Crystal	Symmetry	Case	Theory	Result
cubic HfTe₂(001) slab	Fd-3m, no. 227	11.3 Å film	PBEsol	conduction band minimum below the vacuum level 5.08 eV
trigonal ZnSiN₂(11-20) slab	P3m1, no. 156	4.6 Å film	PET-MAD-S 1.6 (machine-learned potential)	E_surf 1.50 J/m2